compound	system	method	remark	vacuum-level shift ΔE_vac from the unmodified surface, with the slab-interior potential as reference [eV]
Ge(111), with one Cl on each top Ge atom, after adsorbing 14.4 O per nm²	1.25 nm² cell	r2SCAN+rVV10	a rebuilt layer, which a real surface needn't reach; this method missed its lab check on level shifts	-0.14
initially clean α-Al2O3(0001) surface with 2.9 O atoms per nm² each replaced by 2 Br	in-plane supercell area: 1.37 nm2	RPBE//r2SCAN+rVV10	a rebuilt layer, which a real surface needn't reach	1.89